Calculations on [Au(OH)(H$_2$O)$_3$]2+ (solvent: water) (SP-4 geometry, singlet spin state) with ωB97M-V/SMD//B3LYP-D4 with no outer waters yield an Au–hydroxido Wiberg BO of 0.64, a minimum gold–water Wiberg bond index of 0.27 and a largest Au–water Wiberg bond order of 0.38.
With ωB97M-V/SMD//B3LYP-D4 with no outer waters, we obtain for [Au(OH)(H$_2$O)] (solvent: water) (singlet with a linear ligand arrangement) an Au–hydroxido Wiberg BO of 0.50 and a WBI for the Au–O$_{water}$ bond of 0.26.